Simulation summary

## antiperovskite Ca3GeN, (2 1 0) surface, a half layer of Ca2N termination above CaGe
r²SCAN results
average surface stress (f_xx + f_yy)/2 (positive in tension): -0.5 N/m

## Ir5Mn (#10), (0 0 1) surface, 2 Ir termination above MnIr
r²SCAN results
average surface stress (f_xx + f_yy)/2 (positive in tension): 3.9 N/m

## C2GaTi4 (#63), (0 1 0) surface, a half layer of Ti termination above Ti
r²SCAN results
average surface stress (f_xx + f_yy)/2 (positive in tension): -0.1 N/m

## CrH16C8O2Br2 (#2), (0 1 1) surface, H termination above 2 H, C, HC (out of H2C), HC, a half layer of H, C, H, O, H (out of H2C) and Br
r2SCAN+rVV10 results
average surface stress (f_xx + f_yy)/2 (positive in tension): -0.1 N/m

## PtSiZr (#62), (0 0 1) surface, Pt termination above Si
r²SCAN results
average surface stress (f_xx + f_yy)/2 (positive in tension): 1.7 N/m

## Fe3Ir8 (#12), (3 1 -2) surface, Fe3Ir8 termination above Fe3Ir8
r²SCAN results
average surface stress (f_xx + f_yy)/2 (positive in tension): 3.4 N/m

## Ga3Ir (#136), (1 0 0) surface, a half layer of Ga termination above 2 Ga and Ir
r²SCAN results
average surface stress (f_xx + f_yy)/2 (positive in tension): 1.6 N/m

## Sc2V2O7 (P-1), (100) surface, ending in O over O and Sc
r2SCAN+U results
average surface stress (f_xx + f_yy)/2 (positive in tension): 1.7 N/m